Compound; Symmetry; Case; Theory; Result
Li2PtH2; Immm; neutral H vacancy defect (VH), H-rich; r2SCAN meta-GGA; "defect formation energy (no ionic relaxation) 1.53 eV; ΔM_tot 0.0 μB"
γ2-Mn5Al8; R3m; neutral Al vacancy, site 3a at 0 0 0.54, Al-rich; r2SCAN meta-GGA; "defect formation energy (no ionic relaxation) 1.02 eV; ΔM_tot 1 μB"
CsCl-type ScAl; -; neutral Al vacancy defect (VAl), Al-rich; r2SCAN meta-GGA; "defect formation energy (no ionic relaxation) 1.76 eV; ΔM_tot 0.0 μB"
Zr3O; R-3c; neutral Zr vacancy defect (VZr), Zr-rich; r2SCAN meta-GGA; "defect formation energy (no ionic relaxation) 3.33 eV; ΔM_tot 0.0 μB"
Cu3AsS4; Pmn21; neutral As vacancy defect (VAs), As-rich; r2SCAN meta-GGA; defect formation energy (no ionic relaxation) 3.01 eV
ZnMoO4; P2/c; neutral O vacancy, site 4g at 0.28 0.39 0.06, O-rich; r2SCAN meta-GGA; defect formation energy (no ionic relaxation) 4.75 eV
B6Sb; R-3m; neutral B vacancy defect (VB), site 18h at 0.14 0.86 0.53, B-rich; r2SCAN meta-GGA; "defect formation energy (no ionic relaxation) 4.78 eV; ΔM_tot 1 μB"
tetragonal barium tungstate; -; neutral O vacancy defect (VO), O-rich; r2SCAN meta-GGA; "defect formation energy (no ionic relaxation) 5.82 eV; ΔM_tot 0.0 μB"